First-principles data

- Ti2Rh [#139], +1% biaxial strain parallel to (100): PBEsol average volume per atom 15.0 Å^3/atom
- Ba2MgSeO6 [#225]: PBEsol average volume per atom 12.5 Å^3/atom